According to r²SCAN, a Ga dopant on a Ge site in GeSi₁₁ in C222, orthorhombic (1 out of 4) has a cell length a of 5.468 Å, a b of 16.38 Å, a lattice parameter c of 5.454 Å, an average nearest-neighbor distance at the 4-coordinate dopant site of 2.386 Å and a lattice volume change on a per-atom basis of 0.038 %.
At the r²SCAN level, a Hf dopant on a vanadium site in D022 VPt₃ (1 out of 9) shows a cell length a of 3.877 Å, a lattice parameter c of 7.934 Å, an average nearest-neighbor distance at the 12-coordinate dopant site of 2.799 Å and a lattice volume change on a per-atom basis of 1.169 %.
According to r²SCAN, rubidium potassium zinc germanide (RbKZnGe) in Amm2, orthorhombic has a cell length a of 6.236 Å, a b of 10.72 Å and a lattice parameter c of 7.871 Å.
According to r²SCAN, an As dopant on a Se site in Pb₄SSeTe₂ in R3̄m, rhombohedral (1 out of 4) has a cell length a of 4.433 Å, a lattice parameter c of 43.71 Å, an average nearest-neighbor distance at the 6-coordinate dopant site of 3.012 Å and a lattice volume change on a per-atom basis of -0.916 %.
At the r²SCAN level, a Sn dopant on a Sb site in InGa₃N₂Sb₂ in C2, monoclinic (with 12.5% tin) shows a cell length a of 11.62 Å, a b of 5.390 Å, a lattice parameter c of 5.557 Å, an average nearest-neighbor distance at the 4-coordinate dopant site of 2.672 Å and a lattice volume change on a per-atom basis of 0.214 %.
At the r²SCAN level, a Zr dopant on a Hf site (3-fold site) in Hf₄Bi₂SbP in P3̄m1, trigonal (with 25% zirconium) shows a cell length a of 3.971 Å, a lattice parameter c of 13.63 Å, an average nearest-neighbor distance at the 3-coordinate dopant site of 2.633 Å and a lattice volume change on a per-atom basis of 1.017 %.
At the r²SCAN level, an In dopant on a Ge site in W₃Mo₂Ge₂Si₈ in C2/m, monoclinic (1 out of 6) shows a cell length a of 7.936 Å, a b of 4.581 Å, a lattice parameter c of 12.11 Å, an average nearest-neighbor distance at the 10-coordinate dopant site of 2.706 Å and a lattice volume change on a per-atom basis of 1.094 %.
According to r²SCAN, a P dopant on a N site in calcium platinum gold nitride (Ca₂PtAuN) in P4/mmm, tetragonal (1 out of 8) has a cell length a of 5.044 Å, a lattice parameter c of 3.920 Å, an average nearest-neighbor distance at the 2-coordinate dopant site of 2.175 Å and a lattice volume change on a per-atom basis of 3.814 %.